Calculations on the initial uptake of tetrakis(ethylmethylamido)hafnium with no inhibitor on clean Cu(100) vs. amorphous SiO2 with 4.1 OH/nm² (p_precursor = 10 Pa) with transition-state theory on r2SCAN+rVV10 (no better than guessing on published processes) (remark: this method missed its lab check on sticking probabilities; first steps on ideal surfaces, not a film's selectivity; one patch of a glass that a learned potential made; the slab has a lower form; this approach missed its lab check on selectivity; uptake on SiO2 may be too high) yield a log10(R_Cu(100)/R_SiO2) for uptake at 150 °C of 0.0, a log10(R_Cu(100)/R_SiO2) for uptake at 250 °C of 0.0 and a log10(R_Cu(100)/R_SiO2) for uptake at 350 °C of -0.5.